Computed values

SrCa₂PbSe₄ (No. 123), wavelength: 980, thickness: 1000, diameter: 20, bias: 1, gap: HSE06, bands: hse06 by AMSET (on HSE06's bands) -> μe in the photodiode 523.0 cm²/(V s), hole drift mobility in the photodiode 245.0 cm²/(V s)
KTmO₂ (No. 166), wavelength: 213, thickness: 1200, diameter: 40, bias: 3, gap: HSE06, bands: semilocal, hole mobility: 2.5 by AMSET (on r2SCAN's bands) (remark: with an input set by hand) -> μe in the photodiode 36.4 cm²/(V s)